Compound; Space group; Case; Method; Remark; Result; measured
xenotime-type scandium orthophosphate; -; -; DFT-r2SCAN; -; "hole Fröhlich polaron binding energy 358 meV; binding energy Eb of the Frohlich electron polaron 516 meV"; -
hexagonal Al3 Ir1; P63/mmc; valence-band holes; HSE06 + spin-orbit coupling; -; "S at carrier concentration 1e+18 cm⁻³ and T = 600 K -7 μV/K; S at carrier concentration 1e+19 cm⁻³ and T = 600 K -7 μV/K; S at carrier concentration 1e+20 cm⁻³ and T = 600 K -7 μV/K; S at carrier concentration 1e+21 cm⁻³ and T = 600 K -6 μV/K"; -
fergusonite-type neodymium tantalate; -; absolute temperature 600 K; DFT-r2SCAN; -; "lattice thermal conductivity along the a axis within a single 100 nm grain 2.4 W/m·K; grain-interior phonon thermal conductivity parallel to b at 100 nm grain size 1.8 W/m·K; κL along c in a single 100 nm grain 2.5 W/m·K"; -
monoclinic Cu3 Rb1 S2; C2/m; valence-band holes; r²SCAN + spin-orbit coupling; The undoped crystal's own electrons and holes change the coefficient by 10 μV/K or more up to 10¹⁹ per cm³ at 900 K, and the second set's often at heavier doping and lower temperature too. Those values hang on the gap, and on giving electrons and holes the same relaxation time. r2SCAN usually makes a gap too narrow. HSE06 gives these bands a gap of 1.54 eV; "(S²σ/τ)_max at room temperature 17 ×10¹⁰ W/(m K² s); (S²σ/τ)_max at T = 600 K 28 ×10¹⁰ W/(m K² s); (S²σ/τ)_max at T = 900 K 39 ×10¹⁰ W/(m K² s)"; -
tetragonal tantalum tetratelluride; P4/ncc; -; r²SCAN+rVV10; -; "root mean square atomic displacement (Ta, ∥ c, 298 K) 0.086 Å; 298 K rms displacement ⟨u_⊥c²⟩^(1/2) of tantalum atoms 0.080 Å; root mean square atomic displacement (Te, ∥ c, 298 K) 0.098 Å; 298 K rms displacement ⟨u_⊥c²⟩^(1/2) of tellurium atoms 0.094 Å"; -
rhombohedral Pd1 Pt2 Sn4; R-3m; -; DFT-r2SCAN; -; "ρa(300 K) 9.1 μΩ-cm; resistivity ρc at room temperature 25 μΩ-cm"; -
orthorhombic Fe1 Sc1 Si1; Pnma; -; DFT-r2SCAN; -; "one-dimensional r.m.s. amplitude of vibration of scandium atoms at 0 K 0.044 Å; one-dimensional r.m.s. amplitude of vibration of iron atoms at 0 K 0.042 Å; one-dimensional r.m.s. amplitude of vibration of silicon atoms at 0 K 0.048 Å"; -
monoclinic PZO; Cm; -; DFT-r2SCAN; -; "position of the strongest Raman peak 112 cm-1; strongest Raman peak area as % of total spectral area 13; absolute Raman efficiency of the dominant peak 170 ×10⁻⁹ per cm per sr; total Raman efficiency S_tot 1300 ×10⁻⁹ per cm per sr; average high-frequency dielectric constant ε∞ 5.51"; PbZrO3 (Pbam): electronic permittivity = 4.8
orthorhombic Ag2 S1 Se2 Sn1; Cmc21; -; HSE06 + spin-orbit coupling; -; "Seebeck coefficient Sa of the undoped material at 600 K -586 μV/K; Seebeck coefficient Sa of the undoped material at 900 K -405 μV/K; intrinsic Sbb(600 K) -523 μV/K; intrinsic Sbb(900 K) -335 μV/K; Seebeck coefficient Sc of the undoped material at 600 K -522 μV/K; Seebeck coefficient Sc of the undoped material at 900 K -332 μV/K"; -
monoclinic Ba2 Hf3 S8; C2/m; -; r²SCAN+rVV10; without LO-TO splitting; ω_max(Γ) 360 cm-1; -
monoclinic F8 Ge1 Zn2; C2/m; absolute temperature 300 K; DFT-r2SCAN; -; "median mean free path (MFP) of heat-conducting phonons 14 nm; median speed of heat-carrying phonons 2.3 km s⁻¹; median lifetime of heat-carrying phonons 4.4 ps"; -
orthorhombic Cu1 O4 Rh1 Zn1; Imma; absolute temperature 600 K; DFT-r2SCAN; -; "median mean free path (MFP) of heat-conducting phonons 69 nm; median speed of heat-carrying phonons 3.3 km s⁻¹; median lifetime of heat-carrying phonons 16 ps"; -
orthorhombic In1 Mg1 S4 Sc1; Imma; absolute temperature 600 K; DFT-r2SCAN; -; "cutoff frequency for 50% of the phonon heat transport in 100 nm grains 59 cm-1; cutoff frequency for 90% of the phonon heat transport in 100 nm grains 158 cm-1"; -
Dy2V2O7; Fd-3m; -; r²SCAN+U and HSE06; -; "clamped-ion dielectric permittivity ε(∞) 5.53; ionic dielectric constant 152; refr. index 2.35; birefringence 0.000; electronic zero-frequency reflectivity R(0) 0.163; αel 17.9 Å³ per formula unit"; -
kiddcreekite (Cu6SnWS8); -; conduction-band electrons; r²SCAN + spin-orbit coupling; The undoped crystal's own electrons and holes change the coefficient by 10 μV/K or more up to 10¹⁸ per cm³ at 900 K, and the second set's often at heavier doping and lower temperature too. Those values hang on the gap, and on giving electrons and holes the same relaxation time. r2SCAN usually makes a gap too narrow. HSE06 gives these bands a gap of 1.60 eV; "S at carrier concentration 1e+18 cm⁻³ and T = 300 K -302 μV/K; S at carrier concentration 1e+19 cm⁻³ and T = 300 K -130 μV/K; S at carrier concentration 1e+20 cm⁻³ and T = 300 K -42 μV/K; S at carrier concentration 1e+21 cm⁻³ and T = 300 K -49 μV/K"; -
PtTe2; P-3m1; -; PBEsol + spin-orbit coupling; -; "electron–phonon coupling constant λ 0.35; proportion of the total e-ph coupling strength λ carried by the three lowest-lying branches 47 %; superconducting transition temperature 0.00 K; anisotropic superconducting transition temperature 0.00 K; renormalized Sommerfeld coefficient γ0(1 + λep) 4.4 mJ/(K² mol of formula units); total DOS at the Fermi level (both spins) 0.46 per eV per atom"; -
rhombohedral Bi2 Ca1 Mn1 O6; R3; -; r²SCAN+U; -; constant-volume specific heat (Cv, 298 K) 0.332 J/(g K); -
monoclinic sodium hexachlorotitanate(III); P21/c; -; r²SCAN+U; -; net magnetic moment μ 0.10 μB/atom; -
NdBr3; Cmcm; -; r²SCAN+rVV10; -; "mean phonon frequency ⟨ω⟩ for Nd atoms 109 cm-1; mean phonon frequency ⟨ω⟩ for Br atoms 114 cm-1"; -
FeB-type MnB; Pnma; -; DFT-PBEsol; -; "current-weighted average electron MFP ⟨ℓ⟩ at room temperature 5.9 nm; spin polarisation of the current towards the majority spin -53 %"; -
trigonal Ba2 O3 Sr1; P-3m1; absolute temperature 300 K; DFT-r2SCAN; -; "lattice heat conductivity 3.0 W/m·K; isotope-pure lattice thermal conductivity (LTC) 3.0 W/m·K; phonon thermal conductivity for a grain size of 100 nm 2.4 W/m·K; lattice heat diffusivity 1.5 mm²/s; isochoric volumetric heat capacity 1.94 MJ/(m³ K); heat-capacity-weighted anharmonic phonon linewidth as a percentage of frequency 6.1"; -
BaSr2Y6O12; P-6; at 600 K; DFT-r2SCAN; -; "median mean free path (MFP) of heat-conducting phonons 3.1 nm; median speed of heat-carrying phonons 2.7 km s⁻¹; median lifetime of heat-carrying phonons 1.4 ps"; -
Tl-1212 TlBa2YCu2O7; -; -; DFT-r2SCAN; -; formation energy -2.06 eV per atom; -
monoclinic tellurium dioxide; C2; -; DFT-r2SCAN; signs depend on the cell's orientation; "electronic EO coefficient r43^el -1.17 pm/V; electronic EO coefficient r22^el -1.51 pm/V; electronic EO coefficient r61^el -0.92 pm/V; electronic EO coefficient r41^el 0.13 pm/V; electronic EO coefficient r63^el 0.16 pm/V; electronic EO coefficient r32^el -0.89 pm/V"; -